First-principles data

Pd5Ni7 [Cmmm] was studied in HSE06 hybrid DFT (remark: doubtful: it includes the strain energy of another functional's geometry), where its ΔE_f equals -0.2 eV/atom.
La2 P1 Sb1 Y1 [Pmc2_1] was studied in PET-OMAD-S (machine-learned potential), where its ΔE_f equals -1.1 eV/atom.
Within r2SCAN meta-GGA, Cu2 Hf2 Pd1 [P4/mbm] is found to have a ΔE_f of -0.3 eV/atom.
Ni4 Ti1 [I4/m] was studied in GGA-PBEsol, where its ΔE_f equals -0.3 eV/atom.